| formula | case | functional | remark | mean Born effective charge Z*_aa of Sc [e] | mean Sc BEC along b [e] | mean Sc Born charge Z* parallel to the c axis [e] | mean Born effective charge Z*_aa of O [e] | mean O BEC along b [e] | mean O Born charge Z* parallel to the c axis [e] |
|---|---|---|---|---|---|---|---|---|---|
| rutile-phase TiO2 containing 1 Sc and 1 Sb in place of Ti atoms per 16 formula units | most favourable arrangement found, vanishing stress tensor, Fmm2, reference rutile cell axes with a ≤ b | PBEsol on r2SCAN+rVV10 geometries | not checked against measurements; its symmetry isn't settled | 4.19 | 4.19 | 5.09 | -2.99 | -2.99 | -3.58 |